Simulation summary

With HSE06 ΔSCF on r²SCAN geometries, we obtain for interstitial H in alpha-Al2O3 [R-3c] (charge -1, atom: Al with 1 H at 1.65 Å and 6 O at 1.87 to 2.16 Å, 1.6 Å from the defect) (remark: such values missed their lab check, which had only other elements) an Al 2p core-level shift relative to the perfect crystal of -0.51 eV.
With r²SCAN ΔSCF on HSE06 geometries, we obtain for an Al atom (bonded to 5 O at 1.79 to 2.07 Å; 2.0 Å from the defect's centre; 1.8 Å into the amorphous Al2O3 from the interface) at an O vacancy with added 2 H (charge +4; 0.1 Å into the amorphous InGaZn4O7 from the interface) in a stack of a-Al2O3/a-InGaZn4O7 stack (remark: atoms' shifts narrowly missed their lab check; one small model of the interface; includes a wider rearrangement of the stack; the passivant doesn't stay bonded at the defect; the frozen core made Al's shifts 12% off in test molecules) an Al 2p core-level shift with respect to the mean binding energy in the interior of a-Al2O3 without the defect of 1.90 eV.
With r²SCAN ΔSCF, we obtain for the H interstitial paired with substitutional Al on the Zr site in monoclinic ZrO2 [P21/c, monoclinic] (charge -2, atom: Al with 5 O at 1.86 to 2.04 Å, part of the defect) (remark: such values missed their lab check, which had only other elements) an Al 2p binding energy minus that of aluminum substituting for zirconium in charge state -1 of -0.49 eV, an Al 2p BE shift due to initial-state effects, relative to the Al-on-Zr defect at q = -1 of -0.49 eV and a final-state contribution to the Al 2p core-level shift relative to Al on the Zr site in charge state -1 of 0.00 eV.
Calculations on an Al atom (bonded to 6 O at 1.74 to 2.07 Å; 5.8 Å into the amorphous Al2O3 from the interface at the C face (000-1) of 4H-SiC) in a stack of Al2O3 on 4H-SiC(0001) with r²SCAN ΔSCF on HSE06 geometries (remark: atoms' shifts narrowly missed their lab check; one small model of the interface; the frozen core made Al's shifts 12% off in test molecules) yield an Al 2p XPS peak shift towards higher binding energy from the average position inside the amorphous Al2O3 of -0.42 eV.
With PBEsol ΔSCF on r²SCAN geometries, we obtain for an Al atom (bonded to 8 Ti at 2.65 to 2.84 Å; in the electrode's outer plane) in a stack of Ti3AlC(001)/m-HfO2(001)/Ti3AlC(001) MIM structure (remark: atoms' shifts narrowly missed their lab check; one small model of the interface; the stack's own moments are left out; the frozen core made Al's shifts 12% off in test molecules) a ΔEB(Al 2p) relative to the mean line inside the electrode of -0.43 eV, an initial-state ΔBE(Al 2p) vs. mean line in the electrode interior of -0.30 eV and a final-state contribution to the Al 2p core-level shift relative to the mean line inside the electrode of -0.13 eV.
With PBEsol ΔSCF on HSE06 geometries, we obtain for an Al atom (bonded to 6 O at 1.78 to 2.25 Å; 4.3 Å into the amorphous Al2O3 from the interface) in a stack of Al2O3 on the Ga-terminated (001) face of GaAs (remark: atoms' shifts narrowly missed their lab check; one small model of the interface; the frozen core made Al's shifts 12% off in test molecules) an Al 2p XPS peak shift towards higher binding energy from the average position inside the amorphous Al2O3 of -0.22 eV, an Al 2p BE shift due to initial-state effects, relative to the average BE inside the a-Al2O3 layer of -0.16 eV and a core-hole screening contribution to the Al 2p shift with respect to the average line in the interior of the amorphous Al2O3 of -0.06 eV.
With PBEsol ΔSCF on r²SCAN geometries, we obtain for the H interstitial in zinc-blende AlAs [F-43m, cubic] (charge +1, atom: Al with 1 H at 1.84 Å and 3 As at 2.40 Å, 1.8 Å from the defect) (remark: such values missed their lab check, which had only other elements) an Al 2p core-level shift relative to the perfect crystal of 0.74 eV.
Calculations on N on the Al site in w-AlN (charge 0, atom: Al with 4 N at 1.80 to 1.91 Å, 4.0 Å from the defect) with PBEsol ΔSCF on r²SCAN geometries (remark: such values missed their lab check, which had only other elements) yield an Al 2p core-level shift relative to the perfect crystal of -0.65 eV.